- K3NbO9As2 [Pnma]: DFT (r2SCAN) electron density-of-states effective mass 8.3 m₀, CB effective density of states at 300 K 6e+20 cm^-3, splitting between the lowest and second-lowest conduction bands 0.00 eV, hole effective mass 25 m₀, hole DOS effective mass 17 m₀, effective density of states at the valence band edge at 300 K 1.8e+21 cm^-3
- InTi5 [Cmmm]: DFT (r2SCAN) d ln μ/d ln V of the magnetic moment μ 1.50, bulk modulus −V(∂P/∂V) 108 GPa
- Ga3CoZr4 [Pmm2]: DFT (r2SCAN) V/N 18.6 Å3/atom
- Nb2TaMg2O8 [P-1]: DFT (r2SCAN) elastic constant C24 -12.5 GPa, elastic constant C25 -9.5 GPa, elastic constant C26 15.3 GPa, elastic constant C34 -11.7 GPa, elastic constant C35 -10.1 GPa, elastic constant C36 18.2 GPa
- Bi2ZnBa7O2 [I4/mmm]: r2SCAN+rVV10 density of states at the Fermi energy including spin-orbit interaction 0.18 per eV per atom
- ZnAgCa3 [P21/m]: DFT (r2SCAN) interband part of Im ε(ω) at a photon energy of 0.5 eV 95, interband part of Im ε(ω) at a photon energy of 0.75 eV 48, interband part of Im ε(ω) at a photon energy of 1 eV 33, interband part of Im ε(ω) at a photon energy of 1.25 eV 18, interband part of Im ε(ω) at a photon energy of 1.5 eV 12, interband part of Im ε(ω) at a photon energy of 2 eV 6.4
- CdTeAt [C2/m]: r2SCAN+rVV10 conduction-band mass along the layers 0.27 m₀, electron density-of-states effective mass 0.37 m₀, CB effective density of states at 300 K 5.6e+18 cm^-3, splitting between the lowest and second-lowest conduction bands 1.20 eV, hole effective mass 0.58 m₀, in-plane m_h* 0.44 m₀
- LiCmO2 [P21/c]: DFT (r2SCAN) V/N 12.1 Å3/atom
- C23H14Br2O [P-1]: r2SCAN+rVV10 C 2p PDOS per atom integrated over occupied states 2.8, band center ε_2p − E_VBM of occupied C states -4.90 eV, H 1s PDOS per atom integrated over occupied states 0.7, band center ε_1s − E_VBM of occupied H states -5.89 eV, O 2p PDOS per atom integrated over occupied states 4.6, band center ε_2p − E_VBM of occupied O states -3.46 eV
- PtRhFe4 [Cmmm]: DFT (r2SCAN) formation energy from the elements -0.21 eV atom⁻¹
- Cr4MoV3 [Pmmm]: DFT (r2SCAN) on-site magnetic moment m_Mo -0.66 μB
- Au2CuMg [P4/mmm]: DFT (r2SCAN) main component V_zz of the EFG tensor at Mg -0.19 ×10²¹ V/m², η_Q(Mg) 0.00, magnitude of C_Q(Mg) 0.905 MHz, maximum magnesium nuclear quadrupole resonance (NQR) frequency 0.272 MHz, main component V_zz of the EFG tensor at Cu -1.19 ×10²¹ V/m², η_Q(Cu) 0.00
- BiGaLa4N [Cmcm]: r2SCAN+rVV10 density of states at the Fermi energy including spin-orbit interaction 0.69 per eV per atom
- PbSiSe3 [C2/m]: hybrid DFT (HSE06) computed min. direct gap 2.37 eV, computed fundamental gap including spin–orbit effects 1.98 eV, computed direct band gap with SOC 2.17 eV
- Ca2Pd4AuAs3 [P-4m2]: DFT (r2SCAN) average Ca Bader charge 1.47 e, average Pd Bader charge -0.39 e, average Au Bader charge -0.43 e, average As Bader charge -0.31 e
- Hg(ClO4)2·6H2O [P-3m1]: DFT (r2SCAN) r2SCAN gap without SOC 4.29 eV
- GaCo4Y [F-43m]: DFT (r2SCAN) average Y Bader charge 1.55 e, average Co Bader charge -0.37 e, average Ga Bader charge -0.09 e
- TiAg3F7 [R3m]: hybrid DFT (HSE06) computed VBM–CBM gap 3.38 eV
- Ni4ScGe2 [P42/mnm]: DFT (r2SCAN) real part of the dielectric function at 633 nm -6.8, imaginary dielectric function ε_2(633 nm) 19
- RhScY [P-62m]: DFT (r2SCAN) unscreened free-carrier plasma energy ħω_p 2.71 eV, minimum Drude plasma frequency over polarization directions 2.25 eV, lowest plasmon excitation energy 8.09 eV, opaque-surface solar absorptance α_sol 48 %, visible light transmission (VLT) through a 10 nm film 29 %, hyperbolic bandwidth 0.00 eV
- GaZnRuNi [Pmmm]: DFT (r2SCAN) Ga 4s PDOS per atom integrated over occupied states 1.2, occupied Ga 4s band center relative to the Fermi level -7.39 eV, Ga 4p PDOS per atom integrated over occupied states 2.4, occupied Ga 4p band center relative to the Fermi level -4.08 eV
- MnTl2SiSe4 [I-42m]: r2SCAN+rVV10 Tl 6s PDOS per atom integrated over occupied states 1.8, band center ε_6s − E_VBM of occupied Tl states -4.48 eV, Tl 6p PDOS per atom integrated over occupied states 1.1, Mn 3d PDOS per atom integrated over occupied states 5.3, band center ε_3d − E_VBM of occupied Mn states -2.67 eV, Si 3p PDOS per atom integrated over occupied states 2.3
- VWRh2 [P4/mmm]: DFT (r2SCAN) main component V_zz of the EFG tensor at V 2.30 ×10²¹ V/m², η_Q(V) 0.00, magnitude of C_Q(V) 2.89 MHz, maximum vanadium nuclear quadrupole resonance (NQR) frequency 0.620 MHz, main component V_zz of the EFG tensor at Rh 1.77 ×10²¹ V/m², η_Q(Rh) 0.14
- SrIrN [P42/mmc]: hybrid DFT (HSE06) computed VBM–CBM gap 0.00 eV